Calculated properties

Compound  Theory  Remark  Result
interface of AlGaN (56.25% Al) with GaN, coherently strained to (10−10)-oriented GaN  HSE06 with spin–orbit coupling  -  electron barrier from the first layer into the second -0.558 eV; calculated first layer's gap 4.117 eV; calculated second layer's gap 3.222 eV
crystalline Nb3W on amorphous ZrO2 with 7 O/nm² between them  r²SCAN with HSE06 band edges  a learned potential made the glass; doubtful  hole barrier 3.773 eV
Al(001)/β-NaFeO2-type MgSiN2(100) interface  r²SCAN+rVV10  -  spacing 2.06 Å
amorphous Ge0.9Si0.1O1.71N0.19 on GaN  DFT-r2SCAN  a learned potential made the glass  insulator density 3.584 g/cm³; insulator's optical permittivity 2.746
Sr0.5Pb0.5Sn0.75Ti0.25O3/La0.5Bi0.5In0.5Lu0.5O3 on Sr0.5Pb0.5Sn0.75Ti0.25O3(001)  a dielectric-dependent hybrid with spin–orbit coupling  this method failed a lab check: barrier for electrons  electron barrier from the first layer into the second 0.412 eV
interface of InGaP (37.5% In) with GaAsP (81.25% P), coherently strained to (001)-oriented GaAs  HSE06 with spin–orbit coupling  -  electron barrier from the first layer into the second -0.112 eV; hole barrier from the first layer into the second -0.206 eV; calculated first layer's gap 1.951 eV; calculated second layer's gap 1.633 eV
F-43m BeTe(100) on I-42d CuInTe2(001)  r²SCAN+rVV10  -  work of separation 1.09 J/m²; shortest distance across 2.38 Å; interface dipole 0.47 eV
Mg3P2O8(011) covered by TiAl(101)  r²SCAN+rVV10  -  shortest distance across 1.96 Å; interface dipole -0.05 eV